Formula & Symmetry & Functional & Result \\
\hline
Ti2Pt & I4/mmm & LDA & lowest zone-center optical phonon frequency (negative if imaginary) 150.9 cm^-1 \\
Hf2TaN2 & R3m & PBEsol & 300 K lattice-scattering resistivity in the basal plane 70.92 μΩ·cm; phonon contribution to the c-axis resistivity at 300 K 77.04 μΩ·cm; electron-phonon coupling constant λ 0.535; electron mean free path at 300 K 3.857 nm \\